DFT results

* TiTe₅ (Cmmm): DFT-PBEsol degree of spin polarisation around E_F 26.61 %, largest local magnetic moment (spin contribution) 0.594 μB
* Ta₅Cr₂ (R3̄m): WC average DOS within approximately ±0.2 eV of the Fermi level 1.074 states/eV per atom
* SnGePb4 (P3m1): AM05 average DOS within approximately ±0.4 eV of the Fermi level 0.298 states/eV per atom
* PbZrS₃ (Pm3̄m): DFT-PBEsol median optical excitation energy 2.515 eV, Poisson's ratio from the Hill-averaged bulk and shear moduli 0.339, longitudinal wave velocity of the polycrystalline aggregate 4.714 km s⁻¹, S-wave velocity of the polycrystalline material 2.327 km s⁻¹, Θ_D (elastic) 269.3 K
* Pb₂Sn₃O₈ (C2/m): SevenNet-l3i5 (machine-learned potential) G_Hill 28.07 GPa, VRH Young's modulus 73.57 GPa, Poisson's ratio from the Hill-averaged bulk and shear moduli 0.310, longitudinal wave velocity of the polycrystalline aggregate 3.801 km s⁻¹, S-wave velocity of the polycrystalline material 1.993 km s⁻¹, Θ_D (elastic) 262.1 K
* Li₅BiO₅ (C2/m): mBJ reciprocal of the direction-averaged inverse hole effective mass 1.380 mₑ
* CuIrSnSe₄ (Imma): MACE-MPA-0 (machine-learned potential) (remark: without LO-TO splitting) highest Γ-point phonon frequency 223 1/cm
* Cd₃HfSe₂Br₆ (P2₁/c): PET-OMat-S (machine-learned potential) G_Hill 8.88 GPa, VRH Young's modulus 22.68 GPa, Poisson's ratio from the Hill-averaged bulk and shear moduli 0.277, longitudinal wave velocity of the polycrystalline aggregate 2.439 km s⁻¹, S-wave velocity of the polycrystalline material 1.356 km s⁻¹, Θ_D (elastic) 140.1 K